First-principles data

With transition-state theory on ωB97M-V//r2SCAN+rVV10, we obtain for the etch step (*Si)Ge(OH)3 + HF(g) + H2O(g) → *SiH + GeF(OH)3(g) + H2O(g) (HF breaking the last Ge-Si back bond, with H2O as the proton's relay) on Si(111), with one H on each top Si atom (1.15 nm² cell) (remark: r2SCAN+rVV10 missed its lab check on barriers) a base-10 logarithm of the forward rate constant in s⁻¹ at 25 °C, with the adsorbed state as the initial state of -29.9, a base-10 logarithm of the forward rate constant in s⁻¹ at 250 °C, with the adsorbed state as the initial state of -12.1 and a base-10 logarithm of the forward rate constant in s⁻¹ at 600 °C, with the adsorbed state as the initial state of -2.6.

Calculations on the etch step (*Ge)(*GeH)(*Si)SiH + HF(g) + H2O(g) → (*Ge)(*GeH)(*Si)SiF + H2(g) + H2O(g) (HF replacing H, with H2O as the proton's relay) on (100)-(2×1) Si0.5Ge0.5 with one H on each dimer atom (one Si at the site coordinated before the step to H at 1.49 Å, Si at 2.36 Å and Ge at 2.40 and 2.45 Å, 1.22 nm² simulation cell) with transition-state theory on rev-vdW-DF2//r2SCAN+rVV10 (remark: r2SCAN+rVV10 missed its lab check on barriers; one random arrangement of the alloy) yield a base-10 logarithm of the forward rate constant in s⁻¹ at 25 °C, with the adsorbed state as the initial state of -2.4, a base-10 logarithm of the forward rate constant in s⁻¹ at 250 °C, with the adsorbed state as the initial state of 3.7 and a base-10 logarithm of the forward rate constant in s⁻¹ at 600 °C, with the adsorbed state as the initial state of 6.9.

With transition-state theory on ωB97M-V//r2SCAN+rVV10, we obtain for the etch step (*O)3Si(OH) + HF(g) + NH3(g) → (*O)3SiF + H2O(g) + NH3(g) (HF replacing OH, with NH3 as the proton's relay) on a-SiO2 with 4.1 OH/nm² (Si site, starting Si-O bonds (Å): 1.60, 1.63, 1.64, 1.64, cell 1.45 nm²) (remark: r2SCAN+rVV10 missed its lab check on barriers; a higher saddle may lie on the way; one patch of a glass that a learned potential made; one site of one small amorphous model; the products lie above the transition state; the surface is metastable, as it has a lower form) a base-10 logarithm of the forward rate constant in s⁻¹ at 25 °C, with the adsorbed state as the initial state of -2.1, a base-10 logarithm of the forward rate constant in s⁻¹ at 250 °C, with the adsorbed state as the initial state of 4.2 and a base-10 logarithm of the forward rate constant in s⁻¹ at 600 °C, with the adsorbed state as the initial state of 7.6.